Computed values

crystal & space group & case & theory & remark & result \\
\hline
β-ZrF4(100) with one added ZrF4 unit & - & reaction Zr(NMe3)* + NMe3(g) → Zr(NMe3)2* at the added Zr atom (originally bonded to 6 F), 1.54 nm² cell & rev-vdW-DF2//r2SCAN+rVV10 & not checked against measurements & energy change on ligand uptake -1.00 eV \\
Mn occupying Al sites at the coincidence-lattice interface of Al$_{3}$Sc(111) against N-terminated TaN(0001) (WC structure) & - & A = 0.87 nm² per solute, coincidence lattice of 1:4 surface meshes, azimuthal rotation 0°, TaN strained by -1.6% and -1.6% & r²SCAN & not checked against measurements; an idealized interface, with no sites tried inside the TaN; the conductor would break within itself first; the fracture surfaces are metastable & E$_{seg}$ at the TaN fracture surface vs. a bulk Al$_{3}$Sc substitutional site (negative = bound) -0.85 eV \\
gaseous Ni(MeCp)F & - & name: fluoro(methylcyclopentadienyl)nickel & G0W0@ωB97X-D3(BJ)//ωB97X-D3(BJ) & not checked against measurements & ionisation energy of occupied level 13, counted from the highest, degenerate levels grouped 13.1 eV; ionisation energy of occupied level 14, counted from the highest, degenerate levels grouped 13.4 eV; ionisation energy of occupied level 15, counted from the highest, degenerate levels grouped 13.4 eV; ionisation energy of occupied level 16, counted from the highest, degenerate levels grouped 13.7 eV; ionisation energy of occupied level 17, counted from the highest, degenerate levels grouped 13.7 eV; ionisation energy of occupied level 18, counted from the highest, degenerate levels grouped 14.2 eV \\
alpha-quartz silicon(IV) oxide & #154 & Al-S pair (Al$_{\mathrm{Si}}$–S$_{\mathrm{O}}$), charge 0, spin 1/2, about C1 symmetry, nucleus: S with 1 Si at 2.12 Å and 1 Al at 2.33 Å, part of the defect and with the most spin & PBEsol on HSE06 geometries & the isotropic part lacks core polarization & A$_{iso}$(³³S) 18.7 MHz; ³³S axial hyperfine coupling constant b (where A∥ = a + 2b) 73.4 MHz \\
amorphous In-Ga-O with In:Ga = 1:5 & - & Ga atom (bonded to 4 O; to 5 O without the defect; 3.43 Å from the defect) at an O vacancy (charge +2; the missing O was bonded to 1 In and 2 Ga; nearest metals Ga at 2.4 Å, Ga at 2.6 Å, In at 2.6 Å, In at 3.0 Å and Ga at 3.1 Å) & LAK on r2SCAN geometries & such values missed their lab check; a learned potential made the glass; includes a lasting rearrangement of the glass & C_Q(⁷¹Ga) -9.2 MHz \\
zero-bias junction of w-Al$_{0.86}$B$_{0.14}$N(0001) with N-terminated TaN(111) on both sides & - & 8-cation-layer film, minority cations ordered in zigzag chains, rocksalt TaN electrodes strained to the film lattice, monodomain & r2SCAN+rVV10 & this method missed its lab check; an electrode reconstructed; an interface reacted; includes any change in the interface's bonding & ΔΦ$_{B}$ for electrons (P away from electrode − P toward electrode) -0.72 eV; screening length λ$_{eff}$ -0.022 Å \\
silicon nitride Si-N scission by OH⁻ with N(CH$_{3}$)$_{4}$⁺ (aqueous, cluster model Si(NH$_{2}$)F$_{2}$-NHSiH$_{3}$) & - & extra explicit H2O: 3, etchant: 1 mol/L, preassociated, mechanism: associative & ωB97M-V/SMD//B3LYP-D4 & this method missed its lab check & ΔG(separated reactants → reactant complex) at 25 °C 29.5 kJ/mol; G(first intermediate, adduct) − G(separated reactants) at 25 °C -50.1 kJ/mol; Gibbs free energy of the second transition state (H transfer) relative to the separated reactants at 25 °C 11.0 kJ/mol; G(INT2, adduct) − G(separated reactants) at 25 °C 5.9 kJ/mol; free energy of the product complex with respect to the isolated reactants at 25 °C -71.7 kJ/mol \\
rearranged bare (0001)-oriented beta-Si$_{3}$N$_{4}$ surface that has adsorbed 0.7 × 10¹⁴ HF molecules/cm² & - & in-plane supercell area: 1.50 nm2 & r2SCAN+rVV10 & from a provisional projection & mean ICOHP of the intact N–Si back bonds before modification, for surface N bonded to 1 H of the added atoms -10.50 eV; average N-Si back-bond ICOHP after surface modification (unbroken bonds, surface N with 1 added H) -8.39 eV \\
the reaction N2H4* → NH2NH* + H* on Ru(0001) precovered with 5.9 CH3 per nm² & - & 1.02 nm² cell & rev-vdW-DF2 & - & nitrogen-hydrogen distance in the activated complex (bond being broken) 1.46 Å; absolute value of the transition-state imaginary frequency, frozen slab 1242 1/cm; Bader charge on the adsorbate in the transition state (net) -0.19 e; zero-point energy contribution to the forward activation barrier -0.25 eV \\
alpha-aluminum(III) oxide & #167 & migration of the vanadium interstitial, path: the lowest for long-range travel along one line, charge +2 & HSE06 & the supercell may bias an open shell's anisotropy; not checked against measurements & minimum eigenvalue of ΔP$_{ij}$ = P$_{ij}$(saddle) − ⟨P$_{ij}$(ground state)⟩, averaged over orientations, P being the elastic dipole tensor (positive for expansion) 2.0 eV; middle eigenvalue of ΔP = P$_{saddle}$ − ⟨P$_{ground}$ state⟩, with ⟨ ⟩ the average over orientations (positive for lattice expansion) 10.1 eV; max. principal value of the migration dipole tensor, transition state minus orientational average of the ground state (> 0 for expansion) 23.1 eV \\
h-boron nitride & #194 & B-Mg pair (B$_{\mathrm{N}}$–Mg$_{\mathrm{B}}$), at the measured lattice, charge +1, atom: B with 2 N at 1.45 to 1.46 Å, 1.5 Å from the defect & PBEsol ΔSCF on r2SCAN geometries & such values missed their lab check, which had only other elements & B 1s binding energy shift with respect to the pristine bulk -0.15 eV \\
Ge-H bond cleavage of cluster GeH$_{2}$(GeH$_{3}$)-H (Ge model) by OH⁻(aq) with N(CH$_{3}$)$_{4}$⁺(aq) & - & direct reaction with 1 M pre-associated etchant without forming an adduct, 3 extra explicit solvent waters & LC-ωPBE-D3(BJ)/SMD//B3LYP-D4 & this method missed its lab check & ΔG(separated reactants → reactant complex) at 25 °C 22.8 kJ/mol; ΔG of the intermediate vs. separated reactants (bond broken, new group bound to the center, 25 °C) 114.5 kJ/mol; free energy of the product complex with respect to the isolated reactants at 25 °C 15.8 kJ/mol \\
aqueous cleavage of the Si-Si bond of SiF-Si at a corner of a ten-atom cage cut from silicon and capped with H, as on a (111) face (a cluster model of silicon) by acid hydrolysis with H3O⁺ & - & with 3 extra explicit water molecules and 1 M etchant, via an associative route & ωB97M-V/SMD//B3LYP-D4 & this method missed its lab check; a structure keeps a stray imaginary mode; probably too high, as the hydronium must stay beside the bond & reactant complex (RC) electronic energy relative to infinitely separated reactants -24.5 kJ/mol \\
an extra Ga atom in amorphous WO3 & - & charge +3, Fermi level at mid-gap, mean over cells' lowest sites & DD-PBE0 on r2SCAN geometries & not checked against measurements; a learned potential made the glass; the glass settled further in some cells & solution energy relative to a free Ga atom -9.11 eV \\
amorphous phase of In-Ga-Zn-O with 2:1:3 cation stoichiometry & - & O atom (bonded to 2 In and 2 Zn; 2.84 Å from the defect) at an O vacancy holding two H (charge +2; as one H on metal and a hydroxyl; the missing O was bonded to 3 In and 1 Zn; nearest metals In at 2.1 Å, In at 2.1 Å, Zn at 2.5 Å, In at 2.6 Å and Zn at 3.2 Å) & r²SCAN & such values missed their lab check; a learned potential made the glass & oxygen-17 quadrupolar coupling C_Q 1.74 MHz; EFG tensor asymmetry 0.66 \\
breakdown of CCHCH$_{2}$CCCHCHC* into CCH$_{2}$CHC* and CCHCHC* on an Rh(211) surface carrying a preadsorbed O layer of 5.6 atoms per nm² & - & periodic surface cell of 1.07 square nanometres & harmonic transition-state theory on optB88-vdW//rev-vdW-DF2 & the same calculation in rev-vdW-DF2 missed its lab check on clean surfaces' barriers; the surface itself rearranges; the layer rearranges into a higher form than its reference, and a lower one may exist; the barrier may be too high, as the path starts above the reactants' lowest state; the saddle has no imaginary mode on a rigid slab; the search may have missed a lower arrangement of the layer & base-10 logarithm of the forward reaction rate constant in s⁻¹ at 200 °C -2.4; base-10 logarithm of the forward reaction rate constant in s⁻¹ at 300 °C 0.4; base-10 logarithm of the forward reaction rate constant in s⁻¹ at 400 °C 2.3 \\